Relaxed structures from a DFT study of Ni on Si's site near the interface of pseudomorphic Si0.75Ge0.25 on Si(001)

They can include metastable forms and reference structures, such as a clean host or a free molecule. Learned potentials proposed many of the starting structures, and made any amorphous part.

A periodic cell (Ge30NiSi209, charge -2), relaxed in HSE06:
240
Lattice="12.174 0 0 0 12.174 0 0 0 32.9198" pbc="T T T"
Si 7.916 0.6 0.686
Si 11.565 1.856 0.693
Si 3.039 3.033 0.712
Si 6.68 4.289 0.69
Ge 10.344 5.474 0.718
Si 1.831 6.683 0.71
Si 5.47 7.926 0.706
Ge 9.121 9.134 0.715
Ge 0.631 10.307 0.691
Si 4.271 11.566 0.712
Ge 0.014 0.026 2.089
Si 3.664 1.215 2.079
Ge 7.312 2.444 2.085
Si 10.971 3.631 2.111
Si 2.407 4.85 2.064
Si 6.106 6.11 2.057
Si 9.751 7.309 2.126
Si 1.231 8.477 2.111
Si 4.854 9.739 2.086
Si 8.47 10.98 2.088
Ge 4.25 5.496 3.446
Si 7.91 6.71 3.442
Si 1.871 0.608 3.466
Si 5.471 1.796 3.465
Si 9.166 3.027 3.485
Si 0.605 4.275 3.466
Si 11.582 7.894 3.483
Si 3.04 9.134 3.469
Si 6.665 10.354 3.459
Ge 10.306 11.568 3.5
Si 6.089 0.002 4.843
Si 3.61 7.32 4.849
Si 7.287 8.52 4.788
Si 10.974 9.71 4.835
Si 2.468 10.973 4.827
Si 9.719 1.239 4.903
Ge 1.217 2.429 4.872
Ge 4.87 3.623 4.887
Ge 8.533 4.877 4.862
Si 0.006 6.078 4.865
Si 7.885 0.634 6.234
Si 1.823 6.684 6.236
Ge 5.479 7.884 6.216
Ge 9.124 9.087 6.2
Ge 0.622 10.37 6.232
Si 4.262 11.615 6.204
Si 11.542 1.816 6.272
Si 3.03 3.047 6.297
Si 6.709 4.248 6.277
Si 10.384 5.464 6.261
Si 3.656 1.218 7.628
Si 7.304 2.43 7.632
Si 10.972 3.639 7.633
Si 2.43 4.878 7.635
Si 6.077 6.048 7.638
Si 9.705 7.256 7.612
Si 1.211 8.503 7.596
Ge 4.882 9.791 7.611
Ge 8.532 10.971 7.638
Si 0.006 0.028 7.662
Si 1.837 0.641 9.012
Si 5.474 1.841 8.992
Si 9.146 3.015 8.986
Si 0.612 4.265 9.008
Si 4.261 5.441 9.004
Si 7.903 6.645 8.984
Ge 11.531 7.929 8.99
Ge 3.01 9.151 9.019
Si 6.706 10.336 9.034
Si 10.378 11.575 9.043
Si 8.511 4.824 10.329
Ge 6.111 0.015 10.405
Si 9.742 1.214 10.387
Si 1.282 2.474 10.386
Si 4.872 3.631 10.387
Si 12.165 6.09 10.357
Ge 3.65 7.271 10.423
Ge 7.277 8.468 10.422
Si 10.943 9.759 10.432
Si 2.381 10.998 10.4
Si 6.73 4.23 11.709
Ge 10.315 5.506 11.739
Si 1.754 6.689 11.749
Si 7.959 0.618 11.806
Ge 11.606 1.818 11.761
Si 3.05 3.145 11.803
Si 9.122 9.139 11.796
Si 0.603 10.349 11.788
Ge 4.22 11.576 11.819
Si 5.484 7.755 11.869
Si 7.335 2.452 13.128
Si 1.232 8.523 13.127
Si 3.636 1.299 13.169
Ge 11.009 3.689 13.205
Si 2.594 5.059 13.155
Si 5.962 5.842 13.2
Si 9.651 7.312 13.165
Ge 4.852 9.648 13.212
Si 8.521 10.954 13.168
Si 0.022 12.149 13.177
Si 1.85 0.593 14.527
Si 9.113 3.088 14.535
Si 0.762 4.336 14.48
Ni 4.255 5.489 14.544
Si 7.812 6.633 14.495
Ge 11.535 7.935 14.508
Si 10.355 11.556 14.52
Ge 5.486 1.931 14.58
Si 3.005 9.013 14.61
Si 6.712 10.34 14.562
Ge 9.735 1.233 15.908
Ge 1.29 2.479 15.902
Si 4.969 3.91 15.895
Si 8.513 4.888 15.922
Ge 0.036 6.078 15.941
Si 3.577 7.101 15.898
Si 7.263 8.47 15.891
Si 10.932 9.764 15.923
Si 2.437 10.926 15.886
Si 6.081 12.172 15.907
Si 5.403 7.868 17.227
Si 7.886 0.591 17.297
Si 11.596 1.86 17.289
Si 3.171 3.126 17.252
Si 6.745 4.245 17.335
Si 10.333 5.468 17.284
Si 9.097 9.107 17.255
Si 0.602 10.368 17.269
Si 4.253 11.558 17.264
Si 1.829 6.748 17.366
Si 0.008 0.019 18.635
Si 3.672 1.246 18.607
Si 6.096 6.099 18.637
Si 9.737 7.306 18.638
Si 4.866 9.718 18.611
Si 8.512 10.935 18.635
Si 7.332 2.418 18.676
Si 10.958 3.66 18.657
Si 2.444 4.879 18.656
Si 1.191 8.565 18.679
Si 1.847 0.627 19.983
Si 5.483 1.823 20.005
Si 9.149 3.031 20.028
Si 0.618 4.266 20.008
Si 4.273 5.487 20.007
Si 7.91 6.708 20.004
Si 11.546 7.93 20.018
Si 3.047 9.149 20.003
Si 6.681 10.341 19.994
Si 10.347 11.565 19.988
Si 9.752 1.206 21.376
Si 1.221 2.436 21.362
Si 4.875 3.656 21.362
Si 8.524 4.875 21.361
Si 0.001 6.095 21.363
Si 3.654 7.314 21.361
Si 7.304 8.529 21.368
Si 10.945 9.752 21.374
Si 2.444 10.976 21.359
Si 6.089 12.171 21.362
Si 7.915 0.606 22.725
Si 11.577 1.819 22.73
Si 3.048 3.049 22.722
Si 6.7 4.263 22.724
Si 10.35 5.482 22.722
Si 1.829 6.704 22.722
Si 5.478 7.919 22.726
Si 9.123 9.144 22.735
Si 0.613 10.358 22.718
Si 4.265 11.573 22.728
Si 0.008 -0.001 24.093
Si 3.656 1.225 24.087
Si 7.309 2.436 24.083
Si 10.96 3.653 24.082
Si 2.436 4.875 24.081
Si 6.088 6.09 24.083
Si 9.74 7.309 24.084
Si 1.218 8.53 24.081
Si 4.87 9.744 24.087
Si 8.519 10.964 24.098
Si 5.482 1.83 25.445
Si 9.134 3.043 25.444
Si 0.611 4.265 25.443
Si 4.262 5.481 25.442
Si 7.915 6.697 25.444
Si 11.566 7.919 25.444
Si 3.044 9.136 25.444
Si 1.832 0.613 25.45
Si 6.692 10.351 25.453
Si 10.351 11.57 25.452
Si 6.084 0.004 26.811
Si 9.742 1.222 26.812
Si 1.22 2.441 26.808
Si 4.872 3.655 26.804
Si 8.521 4.868 26.805
Si 0 6.091 26.805
Si 3.652 7.308 26.801
Si 7.307 8.522 26.807
Si 10.959 9.742 26.809
Si 2.439 10.961 26.809
Si 7.911 0.611 28.169
Si 11.569 1.833 28.172
Si 3.048 3.048 28.167
Si 6.695 4.26 28.167
Si 10.347 5.477 28.165
Si 1.828 6.7 28.164
Si 5.479 7.911 28.161
Si 9.132 9.133 28.169
Si 0.613 10.351 28.167
Si 4.26 11.569 28.173
Si 0.006 0.004 29.527
Si 3.653 1.224 29.533
Si 7.3 2.434 29.532
Si 10.958 3.657 29.537
Si 2.438 4.876 29.526
Si 6.08 6.085 29.526
Si 9.735 7.301 29.524
Si 1.223 8.526 29.527
Si 4.875 9.736 29.521
Si 8.523 10.961 29.53
Si 1.829 0.612 30.893
Si 5.475 1.829 30.901
Si 9.126 3.041 30.891
Si 0.618 4.267 30.89
Si 4.257 5.481 30.897
Si 7.903 6.697 30.881
Si 11.565 7.908 30.876
Si 3.056 9.126 30.887
Si 6.693 10.35 30.887
Si 10.353 11.575 30.884
Si 8.495 4.868 32.238
Si 0.02 6.098 32.246
Si 7.275 8.515 32.241
Si 10.954 9.735 32.218
Si 2.475 10.961 32.237
Si 9.744 1.22 32.258
Si 1.221 2.44 32.254
Si 4.857 3.655 32.264
Si 3.65 7.305 32.267
Si 6.088 12.171 32.256

A periodic cell (Ge30NiSi209, charge +2), relaxed in HSE06:
240
Lattice="12.174 0 0 0 12.174 0 0 0 32.9198" pbc="T T T"
Si 7.915 0.597 0.681
Si 11.564 1.853 0.687
Si 3.039 3.029 0.708
Si 6.68 4.286 0.685
Ge 10.344 5.471 0.711
Si 1.83 6.68 0.705
Si 5.469 7.924 0.702
Ge 9.122 9.132 0.708
Ge 0.632 10.304 0.684
Si 4.271 11.563 0.712
Ge 0.012 0.023 2.081
Si 3.658 1.212 2.077
Ge 7.308 2.442 2.079
Si 10.967 3.628 2.104
Si 2.403 4.847 2.058
Si 6.105 6.109 2.051
Si 9.751 7.308 2.118
Si 1.229 8.475 2.104
Si 4.855 9.737 2.083
Si 8.467 10.978 2.082
Ge 4.249 5.492 3.435
Si 7.913 6.706 3.434
Si 1.864 0.605 3.464
Si 5.47 1.792 3.458
Si 9.165 3.02 3.477
Si 0.602 4.271 3.458
Si 11.583 7.888 3.474
Si 3.04 9.131 3.461
Si 6.67 10.349 3.457
Ge 10.306 11.563 3.49
Si 6.088 -0.001 4.838
Si 3.606 7.316 4.838
Si 7.293 8.514 4.787
Si 10.97 9.705 4.825
Si 2.464 10.969 4.82
Si 9.717 1.235 4.897
Ge 1.205 2.429 4.868
Ge 4.865 3.621 4.875
Ge 8.53 4.874 4.851
Si 0.002 6.073 4.856
Si 7.888 0.627 6.227
Si 1.82 6.678 6.223
Ge 5.481 7.875 6.201
Ge 9.136 9.072 6.205
Ge 0.617 10.364 6.22
Si 4.261 11.61 6.193
Si 11.531 1.817 6.275
Si 3.027 3.041 6.283
Si 6.709 4.242 6.262
Si 10.382 5.457 6.253
Si 12.165 0.02 7.649
Si 3.652 1.214 7.616
Si 7.306 2.43 7.62
Si 10.948 3.644 7.64
Si 2.423 4.871 7.619
Si 6.077 6.043 7.622
Si 9.72 7.238 7.621
Si 1.201 8.495 7.58
Ge 4.881 9.783 7.595
Ge 8.537 10.962 7.629
Si 1.836 0.613 8.988
Si 5.481 1.833 8.967
Si 9.121 3.02 9.007
Si 0.61 4.258 8.997
Si 4.258 5.433 8.98
Si 7.899 6.636 8.978
Ge 11.555 7.911 9.01
Ge 3.001 9.15 8.991
Si 6.7 10.338 9.015
Si 10.377 11.566 9.041
Si 1.238 2.441 10.344
Ge 6.116 0.021 10.386
Si 9.728 1.21 10.38
Si 4.869 3.626 10.358
Si 8.478 4.841 10.362
Si 0.016 6.06 10.383
Ge 3.647 7.267 10.386
Ge 7.308 8.477 10.395
Si 10.947 9.748 10.427
Si 2.368 10.979 10.387
Si 3.059 3.016 11.726
Ge 10.315 5.505 11.746
Si 7.95 0.626 11.798
Ge 11.602 1.786 11.755
Si 6.662 4.244 11.756
Si 1.82 6.662 11.788
Si 5.458 7.848 11.813
Si 9.122 9.153 11.795
Si 0.607 10.321 11.786
Ge 4.222 11.568 11.771
Si 7.338 2.47 13.131
Si 2.555 4.851 13.095
Si 9.644 7.319 13.148
Si 1.228 8.491 13.137
Si 3.615 1.242 13.156
Ge 11.005 3.67 13.176
Si 5.961 6.001 13.186
Ge 4.87 9.7 13.196
Si 8.524 10.973 13.163
Si 0.015 12.121 13.171
Si 1.845 0.538 14.521
Ge 5.461 1.926 14.527
Si 9.121 3.093 14.544
Si 0.747 4.266 14.525
Ni 4.185 5.52 14.525
Si 7.817 6.692 14.54
Ge 11.525 7.924 14.518
Si 10.354 11.554 14.524
Si 3.038 9.011 14.564
Si 6.715 10.39 14.554
Si 6.071 0.033 15.926
Ge 9.722 1.229 15.909
Ge 1.249 2.4 15.917
Si 4.835 3.855 15.903
Si 8.51 4.906 15.908
Ge 0.038 6.064 15.927
Si 7.301 8.549 15.908
Si 10.944 9.768 15.925
Si 2.448 10.894 15.907
Si 3.728 7.205 15.971
Si 7.879 0.613 17.302
Si 11.562 1.834 17.312
Si 3.077 3.09 17.292
Si 6.699 4.316 17.283
Si 10.335 5.47 17.293
Si 1.873 6.689 17.326
Si 5.514 7.934 17.307
Si 9.131 9.135 17.279
Si 0.611 10.351 17.273
Si 4.254 11.564 17.267
Si 0.006 0.003 18.647
Si 3.674 1.229 18.633
Si 7.286 2.454 18.637
Si 9.744 7.312 18.641
Si 8.514 10.958 18.646
Si 10.949 3.659 18.659
Si 2.44 4.872 18.687
Si 6.101 6.113 18.674
Si 1.229 8.544 18.65
Si 4.867 9.762 18.656
Si 1.834 0.628 19.993
Si 5.482 1.837 20.011
Si 9.121 3.053 20.007
Si 0.6 4.267 20.024
Si 4.274 5.49 20.027
Si 7.934 6.709 20.025
Si 11.573 7.915 20.002
Si 3.05 9.143 20.013
Si 6.702 10.352 20.015
Si 10.349 11.568 20
Si 6.09 0.009 21.37
Si 9.733 1.221 21.361
Si 1.216 2.44 21.371
Si 4.873 3.66 21.379
Si 8.525 4.875 21.376
Si -0.001 6.099 21.375
Si 3.655 7.318 21.378
Si 7.307 8.532 21.379
Si 10.958 9.746 21.363
Si 2.441 10.978 21.364
Si 7.918 0.611 22.73
Si 11.562 1.83 22.725
Si 3.043 3.051 22.731
Si 6.7 4.265 22.736
Si 10.352 5.484 22.735
Si 1.828 6.706 22.733
Si 5.483 7.92 22.736
Si 9.138 9.138 22.733
Si 0.612 10.359 22.721
Si 4.265 11.575 22.729
Si 12.169 0.007 24.088
Si 3.651 1.226 24.09
Si 7.306 2.437 24.091
Si 10.958 3.656 24.091
Si 2.433 4.878 24.09
Si 6.088 6.092 24.093
Si 9.739 7.31 24.092
Si 1.217 8.535 24.087
Si 4.871 9.749 24.09
Si 8.524 10.963 24.094
Si 1.825 0.615 25.448
Si 5.48 1.829 25.449
Si 4.262 5.482 25.449
Si 11.568 7.92 25.449
Si 3.045 9.139 25.448
Si 9.133 3.044 25.451
Si 0.611 4.266 25.45
Si 7.916 6.699 25.452
Si 6.697 10.352 25.451
Si 10.35 11.571 25.454
Si 6.084 0.004 26.81
Si 9.739 1.223 26.816
Si 1.217 2.442 26.811
Si 4.869 3.655 26.807
Si 8.519 4.87 26.81
Si 12.173 6.093 26.81
Si 3.651 7.311 26.804
Si 7.306 8.525 26.809
Si 10.956 9.744 26.812
Si 2.433 10.964 26.807
Si 7.91 0.611 28.17
Si 11.569 1.832 28.173
Si 3.047 3.047 28.168
Si 6.694 4.26 28.169
Si 10.347 5.477 28.168
Si 1.829 6.7 28.166
Si 5.479 7.912 28.163
Si 9.131 9.134 28.171
Si 0.612 10.351 28.168
Si 4.259 11.57 28.171
Si 0.005 0.004 29.527
Si 3.651 1.224 29.532
Si 7.297 2.434 29.532
Si 10.956 3.657 29.536
Si 2.436 4.876 29.525
Si 6.077 6.086 29.525
Si 9.732 7.303 29.524
Si 1.221 8.527 29.527
Si 4.871 9.737 29.52
Si 8.519 10.962 29.531
Si 1.83 0.61 30.892
Si 5.475 1.828 30.9
Si 9.125 3.04 30.889
Si 0.618 4.264 30.888
Si 4.257 5.48 30.895
Si 7.903 6.696 30.88
Si 11.565 7.906 30.874
Si 3.056 9.124 30.885
Si 6.691 10.35 30.885
Si 10.353 11.574 30.882
Si 8.492 4.867 32.234
Si 0.019 6.097 32.242
Si 7.272 8.515 32.237
Si 10.952 9.735 32.215
Si 2.475 10.96 32.235
Si 9.742 1.219 32.255
Si 1.22 2.438 32.251
Si 4.854 3.654 32.261
Si 3.648 7.304 32.263
Si 6.084 12.172 32.255

A periodic cell (Ge30NiSi209, charge -3, net moment 1 μB), relaxed in HSE06:
240
Lattice="12.174 0 0 0 12.174 0 0 0 32.9198" pbc="T T T"
Si 7.918 0.597 0.686
Si 11.567 1.854 0.691
Si 3.041 3.029 0.71
Si 6.681 4.286 0.689
Ge 10.346 5.473 0.715
Si 1.833 6.681 0.709
Si 5.472 7.924 0.707
Ge 9.123 9.133 0.714
Ge 0.633 10.304 0.69
Si 4.274 11.562 0.714
Ge 0.018 0.024 2.088
Si 3.667 1.212 2.079
Ge 7.316 2.442 2.085
Si 10.976 3.631 2.107
Si 2.411 4.846 2.061
Si 6.111 6.108 2.057
Si 9.755 7.308 2.125
Si 1.236 8.474 2.111
Si 4.86 9.735 2.089
Si 8.474 10.977 2.09
Ge 4.254 5.492 3.443
Si 7.916 6.707 3.442
Si 1.876 0.604 3.466
Si 5.475 1.792 3.465
Si 9.173 3.028 3.48
Si 0.61 4.272 3.463
Si 11.588 7.889 3.481
Si 3.045 9.13 3.47
Si 6.675 10.348 3.464
Ge 10.311 11.565 3.502
Si 3.618 7.315 4.849
Si 7.301 8.513 4.795
Si 10.983 9.704 4.834
Si 2.475 10.969 4.827
Si 6.095 12.172 4.843
Si 9.73 1.244 4.898
Ge 1.225 2.428 4.87
Ge 4.877 3.62 4.887
Ge 8.541 4.875 4.862
Si 0.014 6.074 4.862
Si 7.896 0.639 6.224
Si 1.831 6.675 6.236
Ge 5.488 7.878 6.217
Ge 9.144 9.075 6.21
Ge 0.63 10.361 6.232
Si 4.268 11.609 6.206
Si 11.552 1.816 6.272
Si 3.038 3.043 6.298
Si 6.716 4.246 6.277
Si 10.396 5.459 6.26
Si 3.665 1.214 7.628
Si 7.313 2.429 7.63
Si 10.986 3.639 7.636
Si 2.441 4.872 7.638
Si 6.088 6.044 7.639
Si 9.734 7.243 7.628
Si 1.22 8.491 7.596
Ge 4.888 9.782 7.614
Ge 8.552 10.979 7.62
Si 0.013 0.023 7.655
Si 1.844 0.627 9.006
Si 5.481 1.845 8.992
Si 9.158 3.013 8.981
Si 0.627 4.26 9.018
Si 4.272 5.436 9.007
Si 7.918 6.642 8.982
Ge 11.567 7.904 9.02
Ge 3.017 9.127 9.024
Si 6.726 10.355 9.008
Si 10.39 11.57 9.04
Si 8.524 4.819 10.329
Ge 6.118 0.016 10.397
Si 9.743 1.208 10.382
Si 1.281 2.453 10.38
Si 4.875 3.63 10.395
Si 0.055 6.072 10.411
Ge 3.67 7.255 10.441
Ge 7.314 8.499 10.383
Si 10.965 9.755 10.429
Si 2.387 10.981 10.39
Si 6.737 4.238 11.708
Ge 10.332 5.502 11.741
Si 7.958 0.624 11.803
Ge 11.604 1.802 11.759
Si 3.048 3.092 11.797
Si 1.838 6.619 11.841
Si 5.535 7.812 11.82
Si 9.143 9.147 11.787
Si 0.622 10.328 11.79
Ge 4.226 11.554 11.8
Si 7.312 2.451 13.129
Si 6.068 5.949 13.129
Si 1.27 8.506 13.137
Si 3.624 1.251 13.154
Ge 10.98 3.668 13.204
Si 9.697 7.327 13.157
Ge 4.874 9.656 13.204
Si 8.527 10.957 13.16
Si 0.02 12.13 13.174
Si 2.619 4.904 13.258
Si 1.834 0.591 14.527
Si 9.086 3.081 14.535
Si 0.714 4.288 14.495
Ni 4.342 5.641 14.531
Si 7.866 6.673 14.482
Ge 11.566 7.941 14.51
Si 10.352 11.553 14.52
Ge 5.456 1.894 14.562
Si 3.022 9.061 14.61
Si 6.723 10.348 14.559
Si 4.804 3.848 15.818
Ge 9.708 1.226 15.907
Ge 1.237 2.448 15.919
Si 8.48 4.893 15.905
Ge 0.024 6.065 15.935
Si 7.275 8.486 15.889
Si 10.934 9.764 15.924
Si 2.425 10.943 15.892
Si 6.069 12.165 15.906
Si 3.595 7.213 15.951
Si 6.638 4.267 17.241
Si 7.861 0.597 17.297
Si 11.556 1.839 17.303
Si 3.113 3.084 17.269
Si 10.307 5.466 17.276
Si 5.424 7.918 17.256
Si 9.098 9.117 17.259
Si 0.596 10.365 17.274
Si 4.243 11.562 17.268
Si 1.823 6.737 17.357
Si 12.163 0.008 18.646
Si 3.649 1.232 18.624
Si 7.28 2.457 18.624
Si 6.072 6.099 18.618
Si 9.723 7.304 18.635
Si 4.864 9.743 18.635
Si 8.499 10.944 18.637
Si 10.934 3.66 18.653
Si 2.428 4.871 18.652
Si 1.18 8.552 18.674
Si 1.825 0.619 19.994
Si 5.469 1.831 19.997
Si 9.106 3.042 20
Si 0.598 4.267 20.004
Si 4.257 5.488 20
Si 7.891 6.702 19.991
Si 11.532 7.928 20.016
Si 3.033 9.147 20.003
Si 6.677 10.355 20.009
Si 10.329 11.563 19.996
Si 6.082 0.012 21.365
Si 9.724 1.218 21.359
Si 1.205 2.438 21.361
Si 4.861 3.659 21.358
Si 8.507 4.876 21.355
Si 12.16 6.095 21.362
Si 3.641 7.313 21.359
Si 7.29 8.525 21.362
Si 10.929 9.748 21.376
Si 2.427 10.969 21.364
Si 7.905 0.613 22.728
Si 11.554 1.825 22.72
Si 3.034 3.05 22.718
Si 6.686 4.264 22.722
Si 10.335 5.481 22.719
Si 1.815 6.703 22.72
Si 5.465 7.918 22.723
Si 9.108 9.137 22.733
Si 0.597 10.354 22.721
Si 4.254 11.576 22.724
Si 12.164 0.004 24.085
Si 3.644 1.226 24.083
Si 7.299 2.441 24.085
Si 10.947 3.654 24.08
Si 2.425 4.875 24.079
Si 6.077 6.091 24.082
Si 9.728 7.306 24.084
Si 1.207 8.527 24.082
Si 4.861 9.746 24.082
Si 8.508 10.963 24.093
Si 1.819 0.615 25.444
Si 5.471 1.83 25.443
Si 9.125 3.045 25.446
Si 0.601 4.265 25.441
Si 4.252 5.481 25.441
Si 7.905 6.696 25.445
Si 11.556 7.915 25.444
Si 3.035 9.137 25.441
Si 6.683 10.351 25.45
Si 10.34 11.568 25.448
Si 6.077 0.004 26.807
Si 9.734 1.221 26.81
Si 1.212 2.441 26.805
Si 4.864 3.655 26.803
Si 8.514 4.869 26.806
Si 12.167 6.089 26.805
Si 3.645 7.309 26.799
Si 7.3 8.523 26.805
Si 10.951 9.741 26.806
Si 2.429 10.963 26.803
Si 7.905 0.61 28.166
Si 11.563 1.832 28.169
Si 3.041 3.048 28.165
Si 6.688 4.258 28.167
Si 10.341 5.475 28.165
Si 1.823 6.7 28.163
Si 5.473 7.91 28.16
Si 9.126 9.133 28.168
Si 0.607 10.351 28.164
Si 4.253 11.569 28.169
Si 0.003 0.004 29.525
Si 3.65 1.223 29.531
Si 7.296 2.432 29.531
Si 10.954 3.655 29.536
Si 2.435 4.875 29.524
Si 6.076 6.084 29.525
Si 9.731 7.301 29.523
Si 1.219 8.526 29.525
Si 4.87 9.736 29.519
Si 8.519 10.96 29.529
Si 1.828 0.609 30.892
Si 5.473 1.827 30.9
Si 9.123 3.039 30.891
Si 0.615 4.265 30.889
Si 4.255 5.479 30.896
Si 7.901 6.696 30.881
Si 11.563 7.907 30.874
Si 3.053 9.124 30.886
Si 6.69 10.348 30.885
Si 10.351 11.574 30.883
Si 8.494 4.866 32.236
Si 0.022 6.097 32.243
Si 7.275 8.514 32.24
Si 10.955 9.734 32.216
Si 2.477 10.96 32.237
Si 9.744 1.218 32.257
Si 1.222 2.438 32.252
Si 4.857 3.653 32.262
Si 3.651 7.303 32.266
Si 6.088 12.169 32.256
